With r2SCAN, we obtain for the orthorhombic MnPt₂Zn₈ (0 1 0) surface (space group Immm) (thickness t = 3.5 Å) (remark: not the ground state) an E_surf of 0.97 J/m2.
With HSE06, we obtain for the monoclinic Hf₆N₅ (1 1 0) surface (space group C2/m) (thickness t = 13.7 Å) a vacuum work function of 3.55 eV.
With r²SCAN+rVV10, we obtain for monoclinic Ba₂V₂O₇ (space group C2/m) a formation enthalpy of -3.01 eV/atom.
Calculations on SrRh2Al2 (space group P4/nmm) with PBEsol yield a volume of 18.7 Å3/atom.
Calculations on a neutral Mg-on-Zn antisite in Ba3Mg4Zn4 (space group I-42m) (33-atom cell, from the pure elements) with HSE06 (remark: doubtful: it includes the strain energy of another functional's geometry) yield a ΔEf of 0.31 eV.
Calculations on TaTi2Ni3Al18 (space group C2) with r²SCAN+rVV10 (remark: doubtful: it includes the strain energy of another functional's geometry) yield an E_mix (ref. TiNiAl₆ and TaNiAl₆, both C2) of 0.798 meV atom⁻¹.
With HSE06, we obtain for a neutral P interstitial in tetragonal NiHfP₂ (space group P4/nmm) (periodic cell with 32 atoms) (remark: doubtful: the average over energy may be far from the value at the Fermi level itself, and can even change the other way) an electronic density of states near the Fermi level (within about 0.4 eV) of 0.254 states/eV per atom.
Calculations on a substitutional Te impurity at the Ti site in tetragonal TiS₂ (space group I4₁/amd) (on 1 of 8 sublattice sites) with PBEsol yield a cell parameter along the c axis of 9.726 Å, an avg. dopant–NN distance (6 neighbors) of 2.572 Å and a relative variation of the volume per atom of 4.740 %.
With HSE06+D3, we obtain for a sheet of trigonal Ca₂In₂S₅ (space group P3̄m1) (1L nanosheet) a ⟨dNN⟩ of 2.544 Å, a distance between the outermost atomic planes of 13.15 Å and a unit cell dimension a of 4.009 Å.
With HSE06, we obtain for a substitutional Te impurity at the S site in tetragonal ordered BeS₀.₅Se₀.₅ (space group P4̄m2) (on 1 of 16 sublattice sites) a calculated width of the largest electronic gap close to EF of 3.281 eV and a calculated occupied-unoccupied gap of 3.281 eV.
With MACE-MPA-0 (machine-learned potential), we obtain for monoclinic In₃AlGaPAs₄ (space group C2) a volume of 26.5 Å3/atom.
With vdW-DF3-opt2, we obtain for the tetragonal LaIr₂GeSi (1 0 0) surface (space group I4mm) (thickness t = 12.4 Å) (remark: doubtful: it includes the strain energy of another functional's geometry) an E_surf of 1.79 J/m2.
With HSE06, we obtain for a substitutional Ge impurity at the In site (site 2 of 6) in monoclinic In₆Ga₂As₇Sb (space group Cm) (on 1 of 18 sublattice sites) (remark: doubtful: it includes the strain energy of another functional's geometry) a substitution energy of 1.37 eV.
With r2SCAN, we obtain for a substitutional Cu impurity at the Pt site (8-fold site) in hexagonal LaPt₄Ga₆ (space group P6̄m2) (on 1 of 12 sublattice sites) an electronic density of states near the Fermi level (within about 0.4 eV) of 0.340 states/eV per atom.
With r²SCAN+SOC, we obtain for a neutral Mo monovacancy in hexagonal NbMoCN (space group P6̄m2) (relative to the pure elements, supercell of 32 atoms) (remark: doubtful: it includes the strain energy of another functional's geometry) a ΔEf of 3.85 eV.
With WC, we obtain for the orthorhombic BaMg₂S₃ (0 1 0) surface (space group Immm) (thickness t = 12.9 Å) an E_vac − E_CBM of 2.74 eV.
With SevenNet-l3i5 (machine-learned potential), we obtain for monoclinic Ga₄N₃P (space group Pm) a volume of 13.5 Å3/atom.
Calculations on neutral Mn on the Cr site in tetragonal CrMn₂Al (space group P4/mmm) (relative to the pure elements, supercell of 32 atoms) with PBEsol (remark: doubtful) yield a ΔEf of 0.17 eV.
With SevenNet-l3i5 (machine-learned potential), we obtain for the trigonal Co₂Si₃ (0001) surface (space group P3̄m1) (thickness t = 9.3 Å) an E_surf of 1.16 J/m2.
Calculations on a neutral Sb vacancy (site 2 of 3) in Al6AsSb5 (space group Pmm2) (48-atom cell) with LDA yield a calculated width of the largest electronic gap close to EF of 0.348 eV and a calculated occupied-unoccupied gap of 0.000 eV.
Calculations on monoclinic ordered Cd₀.₇₅Hg₀.₂₅Se (space group Cm) with PBEsol yield a volume of 28.3 Å3/atom.
With HSE06, we obtain for Ca2MgInO (space group P4/mmm) a calculated energy gap of 0.00 eV.
Calculations on tetragonal Ta₃WMo₂ (space group P4/mmm) with r²SCAN+SOC yield an electronic density of states near the Fermi level (within about 0.2 eV) of 0.699 states/eV per atom.
With r2SCAN, we obtain for the cubic RhCoZnSn (1 1 0) surface (space group F4̄3m) (thickness t = 8.6 Å) a magnetization M of 0.35 μB per atom.